First-principles data

formula & symmetry & system & functional & remark & result \\
\hline
EtOH adsorbed on chlorinated monoclinic HfO2(-111), with 2.3 terminal Cl and 6.9 bridging Cl per nm² & - & coverage 0.76 per nm², intact & RPA+rSE@PBEsol//r2SCAN+rVV10 & not checked against measurements & adsorption energy E$_{ads}$ (negative = exothermic) -0.68 eV \\
free-standing ZrO$_{2}$ slab (parent phase: tetragonal P42/nmc, orientation: (001), cation layers: 6) & - & indexed on a 3.6 × 3.6 × 5.2 Å cell, with 1 × (O replaced by NH) on each face per 26 Å² cell & HSE06 on r2SCAN+rVV10 geometries & not checked against measurements; sensitive to the arrangement of H & magnitude of the vacuum-level step across the film 0.00 eV; shift in bulk-based ionization potential from the bare-slab value (averaged over both surfaces) -0.99 eV \\
gas-phase EI fragmentation pathway AlH$_{2}$ + e⁻ → AlH + H⁺ + 2e⁻ & - & - & r2SCAN-D4//ωB97X-D3(BJ) & not checked against measurements & thermodynamic threshold (T = 0 K) 15.92 eV \\
Σ13 (510)/[001] symmetric tilt CSL boundary in an fcc Cu bicrystal & - & - & PBEsol & the same calculation in r2SCAN missed its lab check & grain boundary energy 0.985 J m-2 \\
gas-phase dissociative ionization e⁻ + TiCl(OMe) → TiCl + OCH3⁺ (rearranged) + 2 e⁻ & - & - & ωB97M-V//ωB97X-D3(BJ) & not checked against measurements & thermodynamic threshold (T = 0 K) 11.92 eV \\
vapor-phase oxidative addition (OA) step Ni(CO)$_{3}$ + CH$_{3}$OH → NiH(CH$_{3}$O)(CO)$_{3}$ & - & - & ωB97M-V//ωB97X-D3(BJ) & - & κ$_{Eckart}$ (highest TS, 100 °C) 1.2; κ$_{Eckart}$ (highest TS, 200 °C) 1.1; κ$_{Eckart}$ (highest TS, 300 °C) 1.1; κ$_{Eckart}$ (highest TS, 400 °C) 1.1 \\
uncovered (0001) face of ruthenium & - & surface Ru atom (bonded to H and 9 Ru, and to Si of the adsorbate; 0.1 Å above the adsorbate-free surface's top heavy atom; one of 3 alike) beside reacted SiH3Cl (split into ClSi (on Ru) and 3 × H (on Ru)), coverage 0.99 per nm² & r2SCAN on r2SCAN+rVV10 geometries & other products may be lower & Bader effective charge of ruthenium in the ground state -0.18 e; atoms-in-molecules (AIM) charge on Ru with the core vacancy present and its charge counted -0.46 e; peak-to-peak variation of the initial-state ruthenium 3d5/2 shift among like atoms 0.06 eV \\
O vacancy with an extra NH near the interface between amorphous InGaZnO$_{4}$ and its amorphous SiO$_{2}$ overlayer (structural model 2) & - & 0.5 Å into the amorphous InGaZnO4 from interface 1 & HSE06 & one site in one model; shallow levels aren't counted; the passivant doesn't stay bonded at the defect; includes a wider rearrangement of the stack & q(E$_{F}$ = E$_{VBM}$), a-InGaZnO$_{4}$ 3 e; q at E$_{F}$ = E$_{CBM}$ of amorphous InGaZnO$_{4}$ 0.00 e \\
vapor-phase oxidative addition (OA) step Pt(CH$_{3}$)$_{2}$(CO)$_{2}$ + SiH$_{4}$ → PtH(SiH$_{3}$)(CH$_{3}$)$_{2}$(CO)$_{2}$ & - & - & ωB97M-V//ωB97X-D3(BJ) & - & κ$_{Eckart}$ (highest TS, 100 °C) 1; κ$_{Eckart}$ (highest TS, 200 °C) 1; κ$_{Eckart}$ (highest TS, 300 °C) 1; κ$_{Eckart}$ (highest TS, 400 °C) 1 \\
a-InGaZnO$_{4}$ (cooling rate 3 K/ps) & - & Ga atom (bonded to 4 O; 3.10 Å from the defect) at an O vacancy (charge 0; the missing O was bonded to 1 In, 1 Ga and 1 Zn; nearest metals In at 1.7 Å, Zn at 2.0 Å, Ga at 2.1 Å, Zn at 2.8 Å and Ga at 3.1 Å) & LAK on r2SCAN geometries & such values missed their lab check; a learned potential made the glass; it may ionize in a larger cell & gallium-71 quadrupolar coupling C_Q 32.2 MHz \\
the reaction CH2NH2* → CHNH2* + H* on Si/Ti-terminated C54-TiSi2(131) (axes a < b < c) & - & - & rev-vdW-DF2 & - & breaking C-H bond distance at the TS 1.68 angstrom; magnitude of the imaginary vibrational wavenumber at the saddle point, slab kept rigid 1055 cm^-1; q$_{Bader}$(ads) at the TS -1.11 e; ZPE(TS) − ZPE(reactant state) -0.18 eV \\
the gas-phase dissociation MnOBr → MnO + Br & - & - & ωB97M-V//ωB97X-D3(BJ) & not checked against measurements; spin-contaminated & BDE at 0 K 3.20 eV \\
gas-phase reaction ZnCl(NHMe) → ZnHCl + HN=CH2 & - & - & CCSD(T)//PBE0-D3(BJ) & not checked against measurements & ΔH‡ (298 K), one step 179.6 kJ mol⁻¹ \\
methyl-terminated OSG (SiCOH) with Me/Si = 1.0 (Si$_{22}$C$_{22}$O$_{33}$H$_{66}$ cell) & - & one NH3 molecule, at one cell's lowest site, centred 1.94 Å from the nearest atom of the undisturbed glass, closest contact H to H 2.29 Å & PBE0-D3(BJ) on r2SCAN+rVV10 geometries & not checked against measurements; the glass is a bond-switching model & solution energy (relative to the free gas, negative if bound) -0.35 eV \\
amorphous SiO$_{2}$ with 4.1 OH/nm² & - & reaction Si(OH)(OtBu)3 → C12H27O4Si* + H* (by O-H scission, opening one of the surface's Si-O bonds; Si(OH)(OtBu)3 = tris(tert-butoxy)(hydroxy)silane), 1.45 nm² cell & r2SCAN+rVV10 & one patch of a glass that a learned potential made; the slab has a lower form & Bader charge of the reacting Si atom at the transition state 3.36 e; Bader charge of the reacting H atom at the transition state 0.66 e \\
uncovered (110) face of tungsten & - & N atom (bonded to 2 C and Si, and to W of the surface) of intact adsorbed SiMe3(NMe2), coverage 0.88 per nm² & PBEsol ΔSCF on r2SCAN+rVV10 geometries & not checked against measurements & N 1s BE shift from N attached to 2 C and one Si in TMSDMA vapor, after addition of the adsorbate-free substrate's work function 0.75 eV \\
HfZrO4 & Pc & vacancy of Zr, polar orthorhombic phase, Hf and Zr in alternate (001) planes, charge -2 & r2SCAN & such values missed their lab check & ΔE$_{B}$(O 1s) w.r.t. perfect bulk (initial-state approx., 1 atom, 3.2 Å from defect center) -0.18 eV; oxygen 1s initial-state core-level shift (CLS) in binding energy with respect to the pristine crystal, for the one atom with the lower value among 2 inequivalent types 3.6 Å from the center of the defect -0.36 eV; O 1s BE(defective) − BE(pristine), initial state only, single atom, higher-valued of 2 kinds of site at 3.6 Å from the defect centre -0.13 eV \\
[VO(C$_{2}$O$_{4}$)(OH)(H$_{2}$O)$_{2}$] in aqueous solution & - & octahedral, singlet, ligand bound by 2 carboxyl O; ligand, in any protonation state: oxalate & ωB97M-V/SMD//B3LYP-D4 with 12 explicit outer waters & - & sum of IAO charges on the outer-shell water molecules 0.31 e \\
beta-Si$_{3}$N$_{4}$ & - & vacancy–H complex (Va$_{\mathrm{N}}$–H$_{\mathrm{i}}$), charge -1, spin 1/2, on the N site with 3 Si at a mean 1.74 Å, about C1 symmetry, nucleus: Si with 4 N at 1.71 to 1.74 Å, 5.48 Å from the atom with the most spin & PBEsol on HSE06 geometries & this charge is never the stable one & N↑ − N↓ in the atom's Voronoi cell 0.012 electrons \\
an extra Na atom in phosphosilicate glass with one P to eight Si & - & charge +1, mean over cells & PBEsol on r2SCAN geometries & not checked against measurements; the glass is a bond-switching model & E$_{m}$ (10 Å, from lowest-energy site) 0.87 eV \\
Si$_{27}$C$_{18}$O$_{45}$H$_{54}$ supercell representing low-k OSG (SiCOH) with 2 terminal methyls per 3 Si & - & reaction Si-O + HCl → Si-Cl + H-O of one molecule with one Si-O bond, at one 1.62 Å bond picked as typical, with the attacked Si bonded to 4 O, and the leaving O to 2 Si at an angle of 139° to the bond & r2SCAN+rVV10 & the glass is a bond-switching model & ΔE$_{ZPE}$ (free gas + empty glass → pre-reactive complex) 0.05 eV; zero-point energy correction to the reaction energy (relative to the free gas and the empty glass) 0.13 eV \\
BSG dielectric containing four boron atoms per 15 silicon atoms (represented by Si$_{30}$B$_{8}$O$_{72}$) & - & one H2 molecule, at one cell's lowest site, centred 2.95 Å from the nearest atom of the undisturbed glass, closest contact H to O 2.78 Å & PBE0-D3(BJ) on r2SCAN+rVV10 geometries & not checked against measurements; the glass is a bond-switching model & solution energy (relative to the free gas, negative if bound) -0.15 eV \\
(111) surface of silicon with every outermost atom terminated by a single hydrogen atom & - & etch step (*Si)SiBr3 + HCl(g) → *SiH + SiBr3Cl(g) (HCl breaking the last Si-Si back bond), 1.15 nm² cell & transition-state theory on r2SCAN+rVV10 & this method missed its lab check on barriers & common logarithm of the rate in s⁻¹ per empty site for crossing the barrier from the gas at 1 Torr and 25 °C -30.1; common logarithm of the rate in s⁻¹ per empty site for crossing the barrier from the gas at 1 Torr and 250 °C -16.0; common logarithm of the rate in s⁻¹ per empty site for crossing the barrier from the gas at 1 Torr and 600 °C -8.3; log10 of the elementary-step rate constant in s⁻¹ from the adsorbed state at T = 25 °C -24.4; log10 of the elementary-step rate constant in s⁻¹ from the adsorbed state at T = 250 °C -9.0 \\
the aqueous cleavage of the Si-H bond of Si(OSiH3)3-H (a cluster model of silicon's native oxide) by water (helped by NH3) & - & 3 further explicit waters, etchant at 1 mol/L, associative path & r2SCAN-D4/SMD//B3LYP-D4 & this method missed its lab check & reactant-complex free energy at 25 °C, referenced to the free reactants 34.7 kJ mol⁻¹; first transition-state free energy with respect to infinitely separated reactants (silicon–oxygen bond formation and hydrogen transfer, 25 °C) 49.0 kJ mol⁻¹; free energy ΔG of the reaction intermediate referenced to infinitely separated reactants (adduct, 25 °C) 30.1 kJ mol⁻¹; Gibbs free energy of TS2 (Si–H bond cleavage with H transfer) relative to the separated reactants at 25 °C 59.1 kJ mol⁻¹; G$_{rel}$ of the product complex (25 °C, reference: infinitely separated reactants) -72.8 kJ mol⁻¹ \\
gas-phase reaction Hdmap → CH3N(CH3)CH2CHCH2 + H2O & - & Hdmap: 1-dimethylamino-2-propanol & PBE0-D3(BJ) & not checked against measurements & enthalpy of reaction at 298 K 76.7 kJ mol⁻¹; Δ$_{r}$S(298 K, 1 bar) 162 J/(mol K) \\
beta-Ga$_{2}$O$_{3}$ & C2/m, monoclinic & N substitutional on O, threefold (two tetrahedral Ga neighbors) O site, charge +1, N relaxed off the site & HSE06 & - & minimum principal value of the onsite force-constant tensor Φ$_{ii}$ of the nitrogen atom 20.9 eV/Å²; N self-force constant in the principal direction of intermediate stiffness 22.0 eV/Å²; on-site force constant of N along the stiffest direction 22.9 eV/Å² \\
gaseous Zr(iPr)(OMe)3 & - & - & PBE0-D3(BJ) & - & Zr-C bond length (central atom to ligand) 2.244 angstrom; Zr-O bond length (central atom to ligand) 1.924 angstrom; IAO atomic charge at the Zr center 1.53 e; Bader charge of the central Zr atom 2.50 e \\
CH$_{3}$CH$_{2}$OH* → CH$_{3}$CH$_{2}$O* + H* on Ir(111) already carrying 11.6 × 10¹⁴ F adatoms/cm² & - & 1.03 nm² cell & optB88-vdW//rev-vdW-DF2 & the same calculation in rev-vdW-DF2 missed its lab check on clean surfaces' barriers & intrinsic activation energy of the surface step, from the adsorbed reactant 1.63 eV; activation barrier for the back reaction starting from separately adsorbed products 0.92 eV; ΔE$_{TS}$ relative to the clean surface (gas-phase reference for both) -0.53 eV \\
isolated neutral Ge–Cd atom pair & - & lowest electronic state found, spin-unrestricted & scalar-relativistic r2SCAN & - & difference between the numbers of majority- and minority-spin electrons at 2.4 Å 2 \\
tetragonal (P42/nmc) ZrO2 with Ca on 3.12% of the cation sites and compensating vacancies on 1.56% of the O sites & - & clamped to the polar phase's (111) plane at -1% biaxial strain, in its own lowest orientation, one quasi-random Zr31CaO63 cell & r2SCAN & not checked against measurements & mean electronic dielectric constant 5.01 \\
N on O's site in amorphous In2O3 & - & at an O site originally bonded to In at 2.12 Å, In at 2.12 Å, In at 2.18 Å, In at 2.25 Å & DD-PBE0 & a learned potential made the glass; not checked against measurements, and a related check on crystals missed; a single hole may be bound too weakly; one site in one model & effective U of the defect -0.77 eV \\
amorphous Ta2O5 with 4.7 OH per nm² & - & tetrakis(dimethylamido)hafnium adsorbed on a full inhibitor layer of butanethiol (bound by BuSH + OH* → C4H9S* + H2O; 3.1 per nm²), 1.27 nm² cell & rev-vdW-DF2//r2SCAN+rVV10 & not checked against measurements; one patch of a glass that a learned potential made; the slab has a lower form & molecular adsorption energy, E(surface + molecule) − E(surface) − E(molecule) -1.19 eV \\